First-principles data

With optB88-vdW//rev-vdW-DF2, we obtain for the reaction ZrCpCl3* → ZrCl3* + (Cp)* on Si-terminated ZrSi2(021) (axes c < a < b) (remark: this method puts whole depositions too far uphill) a reaction energy at infinite separation of the adsorbed species of 0.13 eV.

With rev-vdW-DF2, we obtain for the splitting of CCHCHCCHC* into CHCCHCHC* + C* on Mo/Si mixed-terminated MoSi₂(110) (tetragonal phase) (remark: not checked against measurements) a reaction energy at infinite separation of the adsorbed species of 0.15 eV.

Calculations on the reaction O-H* + O-AlMe2* → (O)2AlMe* + CH4 (later ligand exchange; following O-H* + AlMe3 → O-AlMe2* + CH4; the grafted Al is bonded to one O and one OH of the surface) on hydroxylated m-HfO₂(1̄11) surface with 2.3 nm⁻² terminal and 2.3 nm⁻² bridging OH (1.31 nm² cell) with HSE06-D3(BJ)//r2SCAN+rVV10 (remark: not checked against measurements) yield a reaction energy ΔE with the products at infinite separation of 0.32 eV, a ΔE_rxn to the separated products at the best site found of 0.14 eV, an energy change to the adsorbed products, before desorption of 0.11 eV and an energy change on desorption of the product molecule (adsorbed → gas) of 0.21 eV.

Calculations on the H-elimination step cyclo[CH₂CH₂CHCHCH₂CHCHCH]* → cyclo[CCH₂CH₂CHCHCHCH₂CH]* + H* on an Ir(100) slab with r2SCAN+rVV10//rev-vdW-DF2 (remark: not checked against measurements) yield a reaction energy at infinite separation of the adsorbed species of -0.22 eV.

With RPBE//rev-vdW-DF2, we obtain for the reaction Mo(CH2CHCH2)Cp(CO)2* → Mo(CH2CCH2)Cp(CO)2* + H* on Mo(111) (remark: this method puts whole depositions too far uphill) a reaction energy at infinite separation of the adsorbed species of -0.53 eV.

Calculations on the reaction OH* + N2H4 → NHNH2* + H2O (surface group's replacement) on hydroxylated wurtzite ZnO(0001) with 5.6 bridging OH/nm² (1.08 nm² cell) with HSE06-D3(BJ)//r2SCAN+rVV10 (remark: not checked against measurements; the polar slab has an unscreened field) yield an E_rxn at the most stable site found (separated products vs. separated reactants) of -0.46 eV.

Calculations on splitting of chemisorbed SiClI₂ into adsorbed SiI₂ and a chlorine adatom on Si-terminated Mo₅Si₃(110) with optB88-vdW//rev-vdW-DF2 (remark: not checked against measurements) yield a reaction energy at infinite separation of the adsorbed species of -0.77 eV.

Calculations on the reaction In-O + HCl → In-Cl + H-O of one molecule with one In-O bond in In₂O₃ glass (lowest found in a search over such bonds) with r2SCAN+rVV10 (remark: this method missed its lab check on reaction energies; a learned potential made the glass; the search is unsure in glasses with a metal; the attacked bond doesn't fully break) yield a product-state energy with the free molecule plus empty glass as the zero of energy (negative = more stable) of -0.66 eV.